Calculated properties

Formula  System  Method  Remark  Result
β-Si3N4(0001) with 6.0 OH and 6.0 NH per nm²  etch step (*N)2Si(OH)2 + H2O(g) → (*N)Si(OH)3 + *NH (H2O breaking the Si-N back bond; once the site has reacted with 1 H2O; the site also has a dative bond to *NH2), 1.50 nm² cell  HSE06-D3(BJ)//r2SCAN+rVV10 with a CCSD(T) cluster correction  not checked against measurements; includes the relief of any strain from the step before; other bonds change too; the surface is metastable, as it has a lower form  reaction energy (from the separated reactants to the product) -1.57 eV
2×1-reconstructed Si₀.₅Ge₀.₅(100) surface, one F per dimer atom  etch step (*Ge)2(*GeF)SiF + F(g) → (*Ge)(*GeF)SiF2 + *Ge• (F• breaking the Si-Ge back bond, from the Si side), at a site where one Si atom starts bonded to F at 1.59, Ge at 2.38, Ge at 2.39, Ge at 2.46 Å, 1.22 nm² cell  rev-vdW-DF2//r2SCAN+rVV10  not checked against measurements; its electronic state is in doubt; one random arrangement of the alloy  reaction energy (from the separated reactants to the product) -4.26 eV
reaction Ni(dmap)2* → Ni(CH3N(CH3)CH2C(CH3)O)(dmap)* + H* on Ni/Si-terminated NiSi(111)  dmap: 1-dimethylamino-2-propoxide  RPBE//rev-vdW-DF2  this method puts whole depositions too far uphill  reaction energy (each species adsorbed separately) 1.00 eV
AlI₄* → AlI₃* + I* step on Al-terminated D0₂₃-ZrAl₃(110)  -  optB88-vdW//rev-vdW-DF2  this method puts whole depositions too far uphill  reaction energy (each species adsorbed separately) -1.20 eV
reaction SiOC(CH3)(CHC(CH3)(O))* → acac* + Si* on Co/Si-terminated CoSi2(110)  acac: acetylacetonate  optB88-vdW//rev-vdW-DF2  not checked against measurements  reaction energy (each species adsorbed separately) -0.38 eV
reaction CH3OH* → CH3* + OH* on Rh(211) precovered with 1.7 hfac per nm²  1.78 nm² cell, hfac: hexafluoroacetylacetonate  optB88-vdW//rev-vdW-DF2  not checked against measurements; the layer has a lower arrangement that the search missed; the search may have missed a lower arrangement of the layer  reaction energy (each species adsorbed separately) -0.50 eV
the reaction HCOOH* → HCOO* + H* on Ru(0001) precovered with 1.3 dmpd per nm²  1.59 nm² cell, dmpd: 2,4-dimethylpentadienyl  rev-vdW-DF2  not checked against measurements  reaction energy (each species adsorbed separately) -1.16 eV
(101) surface of α-cristobalite SiO₂ with 4.9 Q³ silanols per nm²  reaction O-Zr(NMe2)3* + N2H4 → O-Zr(NMe2)2(NHNH2)* + HNMe2 (co-reactant's ligand exchange; following O-H* + Zr(NMe2)4 → O-Zr(NMe2)3* + HNMe2; the grafted Zr is bonded to one O and one OH of the surface), 1.63 nm² cell  HSE06-D3(BJ)//r2SCAN+rVV10  not checked against measurements; other bonds change too; the starting surface has a lower form  reaction energy (from the separated reactants to the separated products) -0.34 eV; reaction energy (from the separated reactants to the adsorbed products, before desorption) -0.94 eV; desorption energy of the gaseous product 0.61 eV